Computed values

* Ni2PdTiO6 [R3]: r2SCAN+U and HSE06 (remark: signs depend on the cell's orientation) piezoelectric strain tensor component d$_{11}$ -1.4 pC/N, piezoelectric strain tensor component d$_{14}$ -6.6 pC/N, piezoelectric strain tensor component d$_{15}$ 10.9 pC/N, piezoelectric strain tensor component d$_{22}$ 2.5 pC/N, piezoelectric strain tensor component d$_{31}$ -1.2 pC/N, piezoelectric strain tensor component d$_{33}$ 5.8 pC/N
* ScGeNbO6 [P42nm]: r²SCAN (remark: signs depend on the cell's orientation) piezoelectric strain tensor component d$_{15}$ 10.3 pC/N, piezoelectric strain tensor component d$_{31}$ 2.0 pC/N, piezoelectric strain tensor component d$_{33}$ -0.4 pC/N
* ordered Cd$_{0.5}$Zn$_{0.5}$S [Cm]: r²SCAN (remark: signs depend on the cell's orientation) piezoelectric strain tensor component d$_{31}$ 1.0 pC/N, piezoelectric strain tensor component d$_{32}$ -2.5 pC/N, piezoelectric strain tensor component d$_{33}$ 1.3 pC/N, piezoelectric strain tensor component d$_{35}$ -4.5 pC/N
* Al1 Ni1 O8 W2 [P1]: r2SCAN+U and HSE06 (remark: signs depend on the cell's orientation) piezoelectric strain tensor component d$_{21}$ 1.5 pC/N, piezoelectric strain tensor component d$_{22}$ -1.6 pC/N, piezoelectric strain tensor component d$_{23}$ -1.0 pC/N, piezoelectric strain tensor component d$_{24}$ 1.7 pC/N, piezoelectric strain tensor component d$_{25}$ -0.6 pC/N, piezoelectric strain tensor component d$_{26}$ 1.3 pC/N
* Al4 Ca1 O8 Sr1 [Imm2]: r²SCAN (remark: signs depend on the cell's orientation) piezoelectric strain tensor component d$_{15}$ -2.0 pC/N, piezoelectric strain tensor component d$_{24}$ -2.5 pC/N, piezoelectric strain tensor component d$_{31}$ 0.7 pC/N, piezoelectric strain tensor component d$_{32}$ 5.3 pC/N, piezoelectric strain tensor component d$_{33}$ -11.0 pC/N
* Ag2 Cd1 S1 Si1 Te3 [Cm]: r2SCAN+rVV10 and r2SCAN (remark: signs depend on the cell's orientation) piezoelectric strain tensor component d$_{31}$ -3.1 pC/N, piezoelectric strain tensor component d$_{32}$ 4.0 pC/N, piezoelectric strain tensor component d$_{33}$ -0.5 pC/N, piezoelectric strain tensor component d$_{35}$ 0.7 pC/N
* In1 Se3 Y1 [P3m1]: r2SCAN+rVV10 and r2SCAN (remark: signs depend on the cell's orientation) piezoelectric strain tensor component d$_{15}$ -2.5 pC/N, piezoelectric strain tensor component d$_{22}$ 1.1 pC/N, piezoelectric strain tensor component d$_{31}$ 1.4 pC/N, piezoelectric strain tensor component d$_{33}$ -18.0 pC/N
* O4 Ti1 V1 [Pmn2$_{1}$]: r2SCAN+U and HSE06 (remark: signs depend on the cell's orientation) piezoelectric strain tensor component d$_{15}$ -18.8 pC/N, piezoelectric strain tensor component d$_{24}$ -0.3 pC/N, piezoelectric strain tensor component d$_{31}$ -2.3 pC/N, piezoelectric strain tensor component d$_{32}$ -1.7 pC/N, piezoelectric strain tensor component d$_{33}$ 2.3 pC/N
* Al6 Ca4 O16 S1 [I$\bar{4}$]: r²SCAN (remark: signs depend on the cell's orientation) piezoelectric strain tensor component d$_{14}$ 7.2 pC/N, piezoelectric strain tensor component d$_{15}$ -0.3 pC/N, piezoelectric strain tensor component d$_{31}$ -1.0 pC/N, piezoelectric strain tensor component d$_{36}$ 8.8 pC/N
* Cu3 S3 Se1 V1 [R3m]: r²SCAN (remark: signs depend on the cell's orientation) piezoelectric strain tensor component d$_{15}$ -2.7 pC/N, piezoelectric strain tensor component d$_{22}$ -2.3 pC/N, piezoelectric strain tensor component d$_{31}$ -1.3 pC/N, piezoelectric strain tensor component d$_{33}$ 2.3 pC/N
* As1 Hg1 P1 [R3m]: r2SCAN+rVV10 and r2SCAN (remark: signs depend on the cell's orientation) piezoelectric strain tensor component d$_{15}$ -2.5 pC/N, piezoelectric strain tensor component d$_{22}$ 1.2 pC/N, piezoelectric strain tensor component d$_{31}$ -0.4 pC/N, piezoelectric strain tensor component d$_{33}$ 2.9 pC/N
* MgAgAs-type ScAuSn: r²SCAN (remark: signs depend on the cell's orientation) piezoelectric strain tensor component d$_{14}$ 3.8 pC/N
* ordered Ba$_{0.5}$Sr$_{1.5}$Si [Pmc2$_{1}$]: r²SCAN (remark: signs depend on the cell's orientation) piezoelectric strain tensor component d$_{15}$ 11.4 pC/N, piezoelectric strain tensor component d$_{24}$ -4.2 pC/N, piezoelectric strain tensor component d$_{31}$ 1.7 pC/N, piezoelectric strain tensor component d$_{32}$ -7.3 pC/N, piezoelectric strain tensor component d$_{33}$ 7.7 pC/N
* F5 Ge1 Sb1 [P1]: r2SCAN+rVV10 and r2SCAN (remark: signs depend on the cell's orientation) piezoelectric strain tensor component d$_{11}$ 16.6 pC/N, piezoelectric strain tensor component d$_{12}$ 0.5 pC/N, piezoelectric strain tensor component d$_{13}$ -9.1 pC/N, piezoelectric strain tensor component d$_{14}$ 26.4 pC/N, piezoelectric strain tensor component d$_{15}$ -49.8 pC/N, piezoelectric strain tensor component d$_{16}$ -19.5 pC/N
* Al1 Mg1 Rh1 Zr1 [F$\bar{4}$3m]: r²SCAN (remark: signs depend on the cell's orientation) piezoelectric strain tensor component d$_{14}$ 11.7 pC/N
* wurtz-stannite Cu$_{2}$HgSiS$_{4}$: r²SCAN (remark: signs depend on the cell's orientation) piezoelectric strain tensor component d$_{15}$ 13.0 pC/N, piezoelectric strain tensor component d$_{24}$ 4.9 pC/N, piezoelectric strain tensor component d$_{31}$ 1.9 pC/N, piezoelectric strain tensor component d$_{32}$ 3.6 pC/N, piezoelectric strain tensor component d$_{33}$ -4.7 pC/N
* F5 O7 V4 [P1]: r2SCAN+U and HSE06 (remark: signs depend on the cell's orientation) piezoelectric strain tensor component d$_{31}$ -16.4 pC/N, piezoelectric strain tensor component d$_{32}$ 0.4 pC/N, piezoelectric strain tensor component d$_{33}$ -16.5 pC/N, piezoelectric strain tensor component d$_{34}$ 1.9 pC/N, piezoelectric strain tensor component d$_{35}$ 8.5 pC/N, piezoelectric strain tensor component d$_{36}$ -1.6 pC/N
* YBiNi2O6 [R3]: r2SCAN+U and HSE06 (remark: signs depend on the cell's orientation) piezoelectric strain tensor component d$_{11}$ -2.7 pC/N, piezoelectric strain tensor component d$_{14}$ -0.6 pC/N, piezoelectric strain tensor component d$_{15}$ 1.1 pC/N, piezoelectric strain tensor component d$_{22}$ 1.7 pC/N, piezoelectric strain tensor component d$_{31}$ 1.2 pC/N, piezoelectric strain tensor component d$_{33}$ -8.9 pC/N
* Ge1 Se1 Te1 [P1]: r2SCAN+rVV10 and r2SCAN (remark: signs depend on the cell's orientation) piezoelectric strain tensor component d$_{11}$ -2.9 pC/N, piezoelectric strain tensor component d$_{12}$ 0.3 pC/N, piezoelectric strain tensor component d$_{13}$ 9.3 pC/N, piezoelectric strain tensor component d$_{14}$ -10.9 pC/N, piezoelectric strain tensor component d$_{15}$ -11.0 pC/N, piezoelectric strain tensor component d$_{16}$ -14.9 pC/N
* Cl1 Ga3 Ge3 Na4 O12 [P$\bar{4}$3n]: r²SCAN (remark: signs depend on the cell's orientation) piezoelectric strain tensor component d$_{14}$ 6.7 pC/N
* BiAs2S4 [P1]: r2SCAN+rVV10 and r2SCAN (remark: signs depend on the cell's orientation) piezoelectric strain tensor component d$_{11}$ -17.3 pC/N, piezoelectric strain tensor component d$_{12}$ -6.0 pC/N, piezoelectric strain tensor component d$_{13}$ 29.6 pC/N, piezoelectric strain tensor component d$_{14}$ -0.4 pC/N, piezoelectric strain tensor component d$_{15}$ -61.4 pC/N, piezoelectric strain tensor component d$_{16}$ -49.2 pC/N
* Ag1 Al1 O4 Zn2 [I$\bar{4}$2m]: r²SCAN (remark: signs depend on the cell's orientation) piezoelectric strain tensor component d$_{14}$ -13.9 pC/N, piezoelectric strain tensor component d$_{36}$ -10.9 pC/N
* In1 Mg2 Mo1 O6 [P1]: r2SCAN+U and HSE06 (remark: signs depend on the cell's orientation) piezoelectric strain tensor component d$_{31}$ 0.5 pC/N, piezoelectric strain tensor component d$_{32}$ 0.5 pC/N, piezoelectric strain tensor component d$_{33}$ -0.7 pC/N, piezoelectric strain tensor component d$_{34}$ 1.3 pC/N, piezoelectric strain tensor component d$_{35}$ 7.7 pC/N, piezoelectric strain tensor component d$_{36}$ -4.4 pC/N
* SrCaCrNbO6 [Pc]: r2SCAN+U and HSE06 (remark: signs depend on the cell's orientation) piezoelectric strain tensor component d$_{11}$ -2.1 pC/N, piezoelectric strain tensor component d$_{12}$ 0.2 pC/N, piezoelectric strain tensor component d$_{13}$ 1.6 pC/N, piezoelectric strain tensor component d$_{15}$ -0.3 pC/N, piezoelectric strain tensor component d$_{24}$ -1.3 pC/N, piezoelectric strain tensor component d$_{26}$ -0.9 pC/N
* bastnaesite Ce(CO$_{3}$)F: r2SCAN+U and HSE06 (remark: signs depend on the cell's orientation) piezoelectric strain tensor component d$_{11}$ -7.2 pC/N
* As1 Ca4 N1 Se1 [I4mm]: r²SCAN (remark: signs depend on the cell's orientation) piezoelectric strain tensor component d$_{15}$ -7.8 pC/N, piezoelectric strain tensor component d$_{31}$ 4.2 pC/N, piezoelectric strain tensor component d$_{33}$ -9.1 pC/N
* Al1 Ga1 S1 Te1 [P3m1]: r2SCAN+rVV10 and r2SCAN (remark: signs depend on the cell's orientation) piezoelectric strain tensor component d$_{15}$ 3.7 pC/N, piezoelectric strain tensor component d$_{22}$ 2.9 pC/N, piezoelectric strain tensor component d$_{31}$ 0.2 pC/N, piezoelectric strain tensor component d$_{33}$ -2.2 pC/N
* Ag3 Cr1 F1 O4 [P$\bar{4}$3m]: r²SCAN (remark: signs depend on the cell's orientation) piezoelectric strain tensor component d$_{14}$ 86.0 pC/N
* Cd1 Cu2 Ge1 S3 Se1 [Cm]: r²SCAN (remark: signs depend on the cell's orientation) piezoelectric strain tensor component d$_{31}$ 1.2 pC/N, piezoelectric strain tensor component d$_{32}$ -1.8 pC/N, piezoelectric strain tensor component d$_{33}$ 1.2 pC/N, piezoelectric strain tensor component d$_{35}$ 0.1 pC/N
* Ir1 P2 Si3 [P1]: r²SCAN (remark: signs depend on the cell's orientation) piezoelectric strain tensor component d$_{31}$ 0.0 pC/N, piezoelectric strain tensor component d$_{32}$ 0.0 pC/N, piezoelectric strain tensor component d$_{33}$ -0.4 pC/N, piezoelectric strain tensor component d$_{34}$ 0.0 pC/N, piezoelectric strain tensor component d$_{35}$ -0.4 pC/N, piezoelectric strain tensor component d$_{36}$ -0.2 pC/N
* B2 Se6 Sr1 [Cmc2$_{1}$]: r2SCAN+rVV10 and r2SCAN (remark: signs depend on the cell's orientation) piezoelectric strain tensor component d$_{15}$ 11.0 pC/N, piezoelectric strain tensor component d$_{24}$ -1.7 pC/N, piezoelectric strain tensor component d$_{31}$ -4.7 pC/N, piezoelectric strain tensor component d$_{32}$ -2.9 pC/N, piezoelectric strain tensor component d$_{33}$ 10.0 pC/N
* Cu2MgTiS4 [I-42m]: r²SCAN (remark: signs depend on the cell's orientation) piezoelectric strain tensor component d$_{14}$ -2.6 pC/N, piezoelectric strain tensor component d$_{36}$ -7.4 pC/N